Calculated properties

| crystal | space group | system | functional | remark | result |
|---|---|---|---|---|---|
| zinc-blende GeSi | F-43m | Ru on Ge's site, ordered model, neutral | r2SCAN + T-matrix and Boltzmann transport | this method missed its lab check; the real, disordered material conducts heat much less well | phonon thermal conductivity at 300 K and a defect density of 1 × 10¹⁷ cm⁻³ 128 W/(m·K); phonon thermal conductivity at 300 K and a defect density of 1 × 10¹⁸ cm⁻³ 127 W/(m·K); lattice heat conductivity for 1 × 10¹⁹ defects per cubic centimeter at 300 K 119 W/(m·K); κ_L at 300 K with 1 × 10²⁰ defects/cm³ 84.6 W/(m·K); lattice thermal conductivity at 300 K for a defect concentration of 1 × 10²¹ cm⁻³ 36.3 W/(m·K) |
| electron-impact fragmentation of AsH2Br gas into the cation AsH2⁺ and the atomic anion Br⁻ | - | - | ωB97M-V//ωB97X-D3(BJ) | not checked against measurements | thermochemical onset at 0 K 8.60 eV |
| antipolar o-HfO2 (Pbca) | - | film constrained in plane to the (001) net of the polar phase, biaxially strained by -3%, in its own energetically favored orientation | r2SCAN+rVV10 | - | average AIM (Bader) charge of Hf 2.73 e; average AIM (Bader) charge of O -1.36 e |
| perovskite SrHfO3:Mg (1 Mg_Sr per 8 f.u.) | - | stress-free, space group Pm | r2SCAN+rVV10 | not checked against measurements | effective coordination number of Mg 4; maximum Mg displacement from the ideal position 0.81 angstrom; average distance from Hf to its bonded neighbors 2.079 angstrom; shortest Hf bond length 2.032 angstrom; effective coordination number of Hf 6; maximum Hf displacement from the ideal position 0.10 angstrom |
| Ti adatom on a freestanding GaSe monolayer | - | - | HSE06 | the same atoms are lower as another defect; not checked against measurements | E_f^0 referenced to hcp titanium 2.11 eV |
| free-standing (110) slab of polar orthorhombic (Pca21) Hf0.5Zr0.5O2 with 5 cation layers | - | polarization along the c axis, alternating Hf/Zr layers, bare surfaces | r2SCAN+rVV10 | not checked against measurements | surface excess stress parallel to the cell edge of length 5.06 Å (positive values indicate tension) -2.03 N/m; in-plane surface stress normal to the 5.06 Å lattice vector (positive = tensile) 2.38 N/m; abs. shear surface stress (along the 5.06 Å cell axis) 0.30 N/m |
| zinc-blende GaAs | F-43m | interstitial Li, charge +1 | r2SCAN | - | distance between Li and its 4 nearest As neighbours 2.50 angstrom; stretching force constant between lithium and each of its 4 nearest arsenic atoms 2.1 eV/Å²; distance between Li and its 6 nearest Ga neighbours 2.89 angstrom; stretching force constant between lithium and each of its 6 nearest gallium atoms 0.9 eV/Å² |
| gas-phase ion-pair formation e⁻ + c-C4F8O → C4F7O⁺ (SMILES F[C]1OC(F)(F)C(F)(F)C1(F)F) + F⁻ + e⁻ | - | parent molecule: octafluorotetrahydrofuran | r2SCAN-D4//ωB97X-D3(BJ) | not checked against measurements | thermochemical onset at 0 K 10.03 eV |
| pristine AlN(10-10) | - | C atom (bonded to 3 H and Si; C-Si 1.85 Å) of intact adsorbed SiMe2(NMe2)2, surface coverage 1.08 nm⁻² | r2SCAN ΔSCF on r2SCAN+rVV10 geometries | its lab check passed, but had no case like this; at best metastable, as a reacted form is lower | C 1s core-electron binding energy (CEBE) from the adsorbate-free substrate's vacuum level on a scale anchored to one measured line 289.98 eV |
| RuAl | Pm-3m, #221 | freestanding 0.75 nm thick membrane with (100) surface orientation, made, thickness 5 atomic layers, two Al-terminated surfaces, T = 300 K, I ∥ [011] | RPBE on rescaled r2SCAN geometries | not checked against measurements | ballistic-limit G/W (chemical potential shift Δμ = -0.2 eV) 5.92 G₀/nm; ballistic-limit G/W (chemical potential shift Δμ = -0.1 eV) 5.08 G₀/nm; ballistic-limit G/W (chemical potential shift Δμ = +0.1 eV) 4.24 G₀/nm; ballistic-limit G/W (chemical potential shift Δμ = +0.2 eV) 3.96 G₀/nm |
| Al(N(CH3)2)(Me-amd) adsorbed on Al/Sc-terminated Al3Sc(111) | - | Me-amd: N,N'-dimethylacetamidinate | rev-vdW-DF2 | this method missed its lab check | E_form using solid Al and CH4, NH3 and H2 gases as references 3.37 eV |
| dual cation-doped m-Hf0.5Zr0.5O2 (P21/c) with Ga on 3.12% and Sc on 3.12% of cation sites and charge-compensating vacancies on 1.56% of O sites | - | σ = 0, single SQS configuration, Hf15Zr15GaScO63 | r2SCAN+rVV10 | - | monoclinic angle β 99.4 degrees; cell volume divided by the number of cation sites 34.50 Å3 |